Calculated properties

crystal	symmetry	case	functional	remark	result
ordered Hf$_{0.5}$Zr$_{0.5}$O$_2$	Pc, #7	V$_\text{O}$-Mg$_\text{Hf}$ pair, on the O sublattice with 2 Hf and 2 Zr neighbours, average bond length 2.19 Å, total magnetization 1 μB for q = -1 and 0 μB for q = -2, in a metastable structure at q = -1	DFT-r2SCAN	such barriers missed their lab check, and real ones can be far lower	classical electron capture barrier at charge -1 from the configuration coordinate diagram 0.00 eV; E$_b$ (Marcus), electron capture, q = -1 0.00 eV
interstitial H close to the interfaces between SiO$_2$ and both polar basal faces of 4H-SiC (model 3)	-	interface 1, SiO$_2$ against the Si face ((0001)) of 4H-SiC, 4.9 Å into the 4H-SiC, bonded to 1 C and 1 Si when charged +1, to 3 Si when charged -1	DFT-HSE06	one site in one model; shallow levels aren't counted	favoured charge state with the Fermi energy at the 4H-SiC VBM 1 e; stable charge q for a Fermi energy at the 4H-SiC conduction-band edge -1 e
cubic AuAl$_2$	Fm$\bar{3}$m, #225	free-standing (100) slab, 0.8 nm thick,, 5 atomic layers, Al-terminated on both sides, T = 300 K, transport along [001]	PBEsol on rescaled r2SCAN geometries	not checked against measurements	Sharvin conductance per unit width with E$_F$ shifted by -0.2 eV 9.22 G₀/nm; Sharvin conductance per unit width with E$_F$ shifted by -0.1 eV 10.2 G₀/nm; Sharvin conductance per unit width with E$_F$ shifted by +0.1 eV 9.98 G₀/nm; Sharvin conductance per unit width with E$_F$ shifted by +0.2 eV 9.47 G₀/nm
a single P adatom on bare NiAl(110)	-	-	RPBE	the same calculation in r2SCAN+rVV10 missed its lab check on barriers	lowest hopping diffusion barrier 0.626 eV
initially clean Ru(10$\bar{1}$0) after adsorption of 8.7 S atoms per nm²	-	0.92 nm² supercell	r2SCAN+rVV10	r2SCAN+rVV10's magnetism here may be an artefact; this method missed its lab check on level shifts	Φ 5.31 eV; ΔWF vs. unmodified surface 0.45 eV
B-for-Si substitution at the fluorite NiSi$_2$ Σ3 (111)[1$\bar{1}$0] STGB	-	1 solute atom per 0.88 nm²	RPBE	not checked against measurements	ΔE$_{seg}$ for the lowest-energy segregation site, bulk NiSi$_2$ substitutional reference (negative = attractive) -0.09 eV
diamond cubic Si	-	point defect Ag$_\text{Si}$, charge +1, spin 1, about Cs symmetry, nucleus: Si with 4 Si at 2.35 to 2.36 Å, 3.75 Å from the atom with the most spin, mean of 2 alike	DD-PBE0 on HSE06 geometries	the ground state is unsure	integrated spin magnetization in the atom's Voronoi volume 0.035 electrons
fluorinated monoclinic HfO2(001), with 7.6 bridging F per nm²	-	Mo atom (bonded to 6 F, and to O of the surface) of intact adsorbed MoF6, coverage 0.95 per nm²	r2SCAN ΔSCF on r2SCAN+rVV10 geometries	its lab check passed, but had no case like this; one of several forms of this termination; the surface is metastable, as it has a lower form; partly dissociated, with a bond stretched by over 18%; its calibration, in a metal, may not carry over; at best metastable, as a reacted form is lower; less sure, as electrons probably drifted into a level that the hole pulls down; functionals disagree widely; less sure for a transition metal in a compound	Mo 3d5/2 binding energy (referenced to the vacuum level of the adsorbate-free surface, calibrated to one measured line) 241.20 eV
La$_2$Hf$_2$O$_7$ glass	-	reaction La-O + NH3 → La-NH2 + H-O of one molecule with one La-O bond, one 2.41 Å site chosen for low transition-state and product energies, attacked La having 6 O nearest neighbours, leaving O having 1 Hf and 2 La, at angles of 86° and 117° to the bond	rev-vdW-DF2 on r2SCAN+rVV10 geometries	barely checked against measurements; a learned potential made the glass; other bonds change too; probably about 0.2 eV too low, to judge by coupled cluster on molecules; the search is unsure in glasses with a metal; the energy may include a settling of the glass	E$_{TS}$ (vs. free gas + empty glass) 0.27 eV
low-cristobalite SiO$_2$(101) carrying 4.9 single (Q³) SiOH groups per 100 Å²	-	reaction O-WF5* + iPrOH → O-WF4(OiPr)* + HF (co-reactant's ligand exchange; following O-H* + WF6 → O-WF5* + HF; the grafted W is bonded to one O of the surface), cell area 1.63 nm²	transition-state theory on HSE06-D3(BJ)//r2SCAN+rVV10	r2SCAN+rVV10 missed its lab check on barriers	log10 of the number of barrier crossings per second per free site from the gas at 1 Torr and 100 °C -2.2; log10 of the number of barrier crossings per second per free site from the gas at 1 Torr and 200 °C -1.7; log10 of the number of barrier crossings per second per free site from the gas at 1 Torr and 300 °C -1.3; log10 of the number of barrier crossings per second per free site from the gas at 1 Torr and 400 °C -1.1; log10 of the rate constant (s⁻¹) for reaction from the adsorbed state at 100 °C -2.1; log10 of the rate constant (s⁻¹) for reaction from the adsorbed state at 200 °C 0.9
Rh(acac)(CO)2 adsorbed on Rh(211) precovered with 5.6 CH3 per nm²	-	1.78 nm² cell, acac: acetylacetonate	r2SCAN+rVV10//rev-vdW-DF2	the same calculation in rev-vdW-DF2 missed its lab check on clean surfaces; an adsorbed state may be short-lived; the slab's lower magnetic state isn't used	shift in adsorption energy vs. the clean surface (positive if weaker) 1.80 eV
a-GaZnO (Ga:Zn = 2:1)	-	O atom (bonded to 3 Ga; 3.58 Å from the defect) at interstitial H (charge -1; as a hydroxyl; nearest metals Ga at 2.5 Å, Zn at 2.5 Å, Zn at 2.5 Å, Zn at 2.6 Å and Ga at 2.7 Å)	DFT-r2SCAN	such values missed their lab check; a learned potential made the glass; metals trap two of the electrons; includes a lasting rearrangement of the glass	¹⁷O quadrupolar coupling constant C_Q 6.06 MHz; quadrupole asymmetry parameter η 0.29
a-InZnO (In:Zn = 2:1)	-	O atom (neighbours Zn at 1.95 Å (which has 4 O), In at 2.10 Å (5 O), In at 2.16 Å (6 O), In at 2.28 Å (6 O)), defect-free, melt-quenched sample 3, broadened by 1 eV, energy scale aligned to the experimental peak of ZnO	r2SCAN with a full core hole	such values missed their lab check; a learned potential made the glass	O K-edge onset energy (σ = 0.25 Mb) 531.74 eV; center of mass of the O K-edge XAS spectrum between 528 and 548 eV 538.36 eV; photon energy of the 1st of 3 absorption maxima at the oxygen K edge 533.6 eV; energy position of oxygen K-edge XANES peak 2 of 3 536.7 eV; hν at O K-edge XAS peak 3 of 3 546.6 eV
α-Al$_2$O$_3$	-	point defect Nb$_\text{Al}$, charge 0, spin 1, about C3 symmetry, nucleus: Al with 6 O at 1.84 to 2.01 Å, 2.78 Å from the atom with the most spin	DD-PBE0 on HSE06 geometries	-	²⁷Al nuclear quadrupole coupling constant (NQCC) 3.52 MHz; integrated spin magnetization in the atom's Voronoi volume 0.001 electrons
slab of Pca2_1 Hf$_{0.5}$Zr$_{0.5}$O$_2$(111) in contact on both sides with the (111) surface of short-circuited platinum electrodes	-	6 cation planes thick, ordered alloy, fcc Pt strained to fit the film, abrupt single-domain model, polarization counted from cubic fluorite, with Al in place of all the outermost cations and 1/2 O removed for each outermost cation at its top interface, polarized away from the top interface, at the interface that the polarization points toward	r2SCAN+rVV10	not checked against measurements; an electrode reconstructed	interfacial O–Pt contact density (O in the film, Pt in the electrode) 6.6 per nm²; shortest O(film)–Pt(electrode) distance 2.06 angstrom; mean interfacial bond length between film O and electrode Pt 2.13 angstrom; interfacial Hf–Pt contact density (Hf in the film, Pt in the electrode) 13.3 per nm²; shortest Hf(film)–Pt(electrode) distance 2.82 angstrom; mean interfacial bond length between film Hf and electrode Pt 3.26 angstrom
a-InZnO (In:Zn = 1:2)	-	O atom (bonded to 2 In and 2 Zn; to 2 In and 3 Zn without the defect; 2.87 Å from the defect) at an O vacancy holding two H (charge 0; as two H on metals; the missing O was bonded to 2 In and 2 Zn; nearest metals In at 2.1 Å, Zn at 2.2 Å, Zn at 2.4 Å, In at 2.8 Å and Zn at 3.0 Å)	DFT-r2SCAN	not checked against measurements; a learned potential made the glass; includes a lasting rearrangement of the glass; with the core hole its sign may differ	O 1s XPS binding energy shift (initial-state approximation) referenced to the mean of all O sites in the defect-free film 0.18 eV; initial-state chemical shift of the O 1s XPS binding energy from the same atom's defect-free value 0.27 eV
cubic ordered In$_{0.75}$Al$_{0.25}$As	P$\bar{4}$3m, #215	point defect Nb$_\text{In}$, ordered phase of the alloy	r2SCAN+rVV10 with HSE06 band edges	spin-orbit coupling matters here, and is left out; less sure for a partly filled d or f shell	(+/0) defect level above the top of the valence band 0.60 eV; (+/0) defect level below the bottom of the conduction band 0.43 eV
pre-reactive complex of the gas-phase protonolysis reaction Hf(N(CH$_3$)$_2$)4 + CH$_3$OH -> Hf(N(CH$_3$)$_2$)3(CH$_3$O) + HN(CH$_3$)$_2$	-	multiplicity = 1	PW6B95-D3(BJ)//ωB97X-D3(BJ)	not checked against measurements	enthalpy relative to the separated reactants at 298 K -42.3 kJ/mol
rutile GeO2	P42/mnm	N on O's site next to a vacancy of O, charge 0, spin 1/2, about C2v symmetry, nucleus: Ge with 5 O at 1.83 to 1.87 Å, with the most spin	DFT-HSE06	this charge is never the stable one; the isotropic part lacks core polarization	⁷³Ge hyperfine principal value A$_1$ (ordered by increasing magnitude) -143 MHz; intermediate-magnitude principal value of the ⁷³Ge hyperfine tensor -143 MHz; ⁷³Ge A-tensor eigenvalue of largest magnitude -159 MHz
bare Ir(111) surface	-	ordered monolayer of the amine C8H19N (R-NH2 → RNH2*, R = octyl), molecules packed at 4.49 per nm², 2 to a cell	rev-vdW-DF2	not checked against measurements; a thicker slab probably binds a little more strongly	monolayer formation energy per molecule from the uncoated substrate and the vapor (negative values favorable) -1.63 eV; grafting energy per unit area from the vapour onto the ungrafted surface (negative = favourable) -7.3 eV/nm²
hydroxylated hexagonal La$_2$O$_3$(0001) with a surface OH concentration of 10.0 × 10¹⁴ cm⁻²	-	O atom (in C2H6AlO; bonded to H and Al, and to La of the surface; accepting 2 H bonds from O) of the adsorbed product of the step O-AlEt2* + H2O → O-AlEt(OH)* + C2H6 (earlier: AlEt3 monomer binds at O-H and loses Et as C2H6), at a coverage of 0.83/nm²	PBEsol ΔSCF on r2SCAN+rVV10 geometries	its lab check passed, but had no case like this; one of several forms of this termination; the surface is metastable, as it has a lower form; the substrate's O line converged slowly; the product may have lower forms; a little less sure, as it converged slowly	binding energy offset of the oxygen 1s photoemission peak from the substrate's own peak 3.58 eV
antipolar orthorhombic (Pbca) Hf0.5Zr0.5O2 with Mg on 6.25% of the cation sites and Nb on 12.5% of the cation sites	-	stress-free, one quasi-random Hf13Zr13Nb4Mg2O64 cell	r2SCAN+rVV10	not checked against measurements	pseudocubic short-axis length 4.985 angstrom; intermediate pseudocubic lattice parameter 5.046 angstrom; largest pseudocubic lattice parameter 5.216 angstrom
2H-AlN	-	Zr$_\text{Al}$-Ti$_\text{Al}$ pair, net charge -2 e	DFT-r2SCAN	such values missed their lab check	initial-state N 1s core-level binding energy shift relative to the pristine crystal for an atom 4.1 Å from the defect center -0.38 eV
tetragonal HfSiO$_4$	I4$_1$/amd, #141	point defect Cu$_\text{Hf}$, charge +1, spin 2, about C1 symmetry, nucleus: Cu with 5 O at 1.93 to 2.06 Å, part of the defect and with the most spin	DFT-HSE06	transition-metal guests' couplings missed their lab check; a lower, rearranged state exists; the orbital term is left out, and may be large	anisotropic part (A∥ − A$_{iso}$)/2 of the ⁶³Cu hyperfine interaction 11.1 MHz
the gas-phase dissociative ionization e⁻ + CoCp(vtms) → CoCp⁺ + SiMe3(vinyl) + 2 e⁻	-	vtms: vinyltrimethylsilane	r2SCAN-D4//ωB97X-D3(BJ)	not checked against measurements	0 K thermochemical limit for the reaction 9.07 eV
rearranged form of bare C54-TiSi2(001), after adsorbing 5.1 Br per nm²	-	reaction HBr(g) → Br(surface) + 1/2 H2(g), 1.57 nm² cell	rev-vdW-DF2//r2SCAN+rVV10	not checked against measurements; a rebuilt layer, which a real surface needn't reach	avg. reaction energy, zero to current coverage -1.94 eV
HfO$_2$/GaN(0001) interface with a nearby oxygen vacancy	-	1.9 Å into amorphous HfO$_2$ from interface 2 (N face, (000$\bar{1}$), of GaN), site bonded to 2 Hf	HISS	one site in one model; one charge is only metastable; the glass itself may hold the carrier; a nearby site is lower; a lower state of another sort isn't counted; includes a wider rearrangement of the stack; not converged with the cell's size; a lower structure may be missing; the same calculation in HSE06 missed its lab check	trap energy E$_T$ − E$_V$ for the +2/+1 transition, with respect to the GaN valence band 4.40 eV
gas-phase protonolysis of CpRh(butadiene) by HCl, giving Rh(CH$_2$CHCHCH$_2$)Cl and CpH	-	-	ωB97X-D3(BJ)	-	activation entropy ΔS‡ at 298 K and 1 bar for the singlet pathway from isolated reactants -141.1 J/(mol K); ΔZPVE from the separated reactants to the singlet TS -0.3 kJ/mol
chlorinated rutile TiO2(110), with 2.6 terminal Cl and 2.6 bridging Cl per nm²	-	recoil ejection of Cl from the surface, primary knock-on atom Cl in the topmost position, 1 Cl–Ti bond to the slab, directed along the normal toward vacuum, 1.15 nm² cell, 0 K	r2SCAN+rVV10 on r2SCAN geometries	not checked against measurements	energy required to fully detach neutral Cl without re-optimisation of any atomic positions 4.29 eV
Al(CH$_3$)$_2$ adsorbed on (110)-oriented, Al/Rh-terminated RhAl after predeposition of 9.9 Al atoms per nm²	-	supercell area of 1.01 nm²	rev-vdW-DF2	this method missed its lab check on clean surfaces	ΔE$_f$ (vs. Al(s), CH$_4$(g), H$_2$(g)) 0.25 eV; shift in adsorption energy vs. the clean surface (positive if weaker) 0.38 eV
amorphous InGaZnO4 (cooled at 3 K/ps)	-	O atom (neighbours Zn at 2.04 Å (which has 4 O), In at 2.15 Å (5 O), In at 2.18 Å (5 O), In at 2.18 Å (3 O); 2.98 Å from the defect) at an O vacancy with one H 2.5 Å away (charge 0; as H on metal; the missing O was bonded to 3 In; the metals nearest to the vacant site are In at 2.1 Å, In at 2.1 Å, In at 2.2 Å, Zn at 2.9 Å and Ga at 3.5 Å)	HSE06 on r2SCAN geometries	a learned potential made the glass; it may ionize in a larger cell; this form is never the stable one in HSE06	atomic s spin population ρ$_s$ in the PAW sphere 0.009 electrons; l = 1 projected spin population in the atom's PAW augmentation sphere 0.040 electrons
cubic GaAs	-	point defect Zr$_\text{Ga}$, charge 0, spin 1/2, about D2 symmetry, nucleus: Ga with 4 As at 2.44 to 2.45 Å, 8.04 Å from the atom with the most spin, mean of 4 alike	r2SCAN on HSE06 geometries	another electronic state than HSE06's	integrated spin magnetization in the atom's Voronoi volume 0.002 electrons